Within r2SCAN+rVV10, a loss peak (mostly the Si-H stretch of SiH2 bonded to N and O; the higher in wavenumber of 2 such) in the infrared difference spectrum (after less before, reacting groups only, field normal to the surface, 20 cm-1 line width) of the step O-H* + O-SiH2(NHtBu)* → (O)2SiH2* + tBuNH2 (earlier: SiH2(NHtBu)2 binds at O-H and loses NHtBu as tBuNH2) on a-InGaZnO4 (6.9 OH/nm²) (computational cell 1.2 nm² in area) (remark: not checked against measurements; one small patch, and a learned potential made the glass; the product may have lower forms) is found to have an infrared intensity lost (per cell, as that of one line of the same height) of 31 km/mol.